Task: estimate the DFT (PBEsol) result for La2Cu2GeSn (P-6m2, no. 187).
Answer: K0 79 GPa

Task: estimate the DFT (r2SCAN) result for LaTiO (P4/nmm, no. 129).
Answer: net magnetization 0.38 μ_B/atom

Q: What does DD-PBE0 give for CsInS2 (R-3m, no. 166)?
A: The theoretical min. direct gap is 3.251 eV.

Task: estimate the DFT (r2SCAN) result for normal spinel magnesium orthostannate.
Answer: ΔEf -2.52 eV per atom

Task: estimate the DFT (PBEsol) result for Au3TaSe4 (P-43m, no. 215) (remark: without LO-TO splitting).
Answer: highest phonon wavenumber at q = 0 (without LO–TO splitting) 237 1/cm

Q: What does DFT (PBEsol) give for LaYIr2Al (C2)?
A: The cell volume per atom is 20.6 Å^3/atom.

Q: What does PBEsol+DMFT give for shcherbinaite (vanadia) (-0.5% (001) biaxial strain)?
A: The largest long-lived d-shell local moment in the paramagnetic state is 0.000 μ_B and the largest instantaneous d-shell moment m_inst is 1.462 μ_B.

Q: What does DFT (PBEsol) give for TaPtAl (F-43m, no. 216) (uniaxially strained by -1.2% along [110])?
A: The cell volume per atom is 18.0 Å^3/atom.

Q: What does DFT (PBEsol) give for RbKBr2F2 (Cmcm, no. 63)?
A: The cell volume per atom is 24.9 Å^3/atom.

Task: estimate the hybrid DFT (HSE06) result for In3AlP2As2 (Amm2, no. 38) (uniaxially strained by +1.5% along [001]).
Answer: theoretical min. direct gap 1.224 eV, energy relative to the unstrained structure 1.167 meV per atom and tension-positive uniaxial stress 0.991 GPa

Task: estimate the optPBE-vdW result for B5PAs2Sb2 (Imm2, no. 44).
Answer: mh* (harmonic average over directions) 0.236 m_e

Q: What does HISS give for Sc2SnAs (R-3m, no. 166)?
A: The lowest zone-center optical phonon frequency (negative if imaginary) is 109.9 1/cm.